Simulation summary

[r2SCAN+U] Ru2VO4F2 [Pc]: ρ = 6.00 g/cm^3
[r2SCAN+U] VMoO3 [R-3]: ρ = 5.86 g/cm^3, energy relative to competing phases = 1 meV per atom
[r2SCAN+rVV10] Bi2PdHfSe6 [P-1]: ρ = 7.30 g/cm^3, energy relative to competing phases = 56 meV per atom, cohesive energy = 3.95 eV per atom, electronic density of states at the Fermi level N(E_F) = 0.12 per eV per atom
[r2SCAN] ordered Sn0.5Ge0.5S [P2_1]: ρ = 4.16 g/cm^3, energy relative to competing phases = 70 meV per atom, cohesive energy = 3.57 eV per atom
[r2SCAN] Sc3ZrN [P3m1]: ρ = 4.14 g/cm^3, energy relative to competing phases = 58 meV per atom, cohesive energy = 5.34 eV per atom, electronic density of states at the Fermi level N(E_F) = 0.82 per eV per atom
[r2SCAN] NaMoRe2O6 [P-1]: ρ = 8.83 g/cm^3, energy relative to competing phases = 66 meV per atom, cohesive energy = 5.66 eV per atom
[r2SCAN+rVV10] MgAlSb [R-3m]: ρ = 3.90 g/cm^3, energy relative to competing phases = 151 meV per atom, cohesive energy = 2.96 eV per atom, electronic density of states at the Fermi level N(E_F) = 0.19 per eV per atom
[r2SCAN+rVV10] Zn3O2Te [Cc]: ρ = 6.23 g/cm^3, energy relative to competing phases = 203 meV per atom, cohesive energy = 3.29 eV per atom